DFT results

According to DFT (r2SCAN), Sr2Mn2O5 in Pbam, orthorhombic has a formation energy per atom of -2.65 eV per atom. At the DFT (r2SCAN) level, Li16CaMg12 in I-43m shows a formation energy per atom of 0.00 eV per atom. At the r²SCAN+U+rVV10 level, VTcCl6 in P2/m, monoclinic shows a formation energy per atom of -1.18 eV per atom. At the r²SCAN+rVV10 level, K3SbSe4 in R3c, rhombohedral shows a formation energy per atom of -1.03 eV per atom.